Calculated properties

With r²SCAN+U, we obtain for Rb2UI4Cl2 [C2/m] a net magnetic moment μ of 0.22 Bohr magnetons per atom.
Calculations on WMoSe2S2 [P-6m2] with r²SCAN+rVV10 yield a Vzz at the Se nucleus of -7.33 ×10²¹ V/m², an electric field gradient asymmetry η at the selenium nucleus of 0.00, a Vzz at the S nucleus of -5.80 ×10²¹ V/m², an electric field gradient asymmetry η at the sulfur nucleus of 0.00, a magnitude of the S quadrupole coupling constant of 9.73 MHz and a highest nuclear quadrupole resonance frequency of sulfur of 4.86 MHz.
With r²SCAN+rVV10, we obtain for KMgPdCl6 [C2] a net magnetic moment μ of 0.00 Bohr magnetons per atom.
With r²SCAN+rVV10, we obtain for Na3UGe2Se6 [C2/m] an electron density-of-states effective mass of 7.0 m₀, an electron effective density of states (Nc) at 300 K of 4.7e+20 cm⁻³, an energy offset of the next same-spin conduction band of 0.01 eV, an effective hole mass of 1.0 m₀, a hole DOS mass mdh of 2.5 m₀ and an effective density of states in the valence band at 300 K of 1e+20 cm⁻³.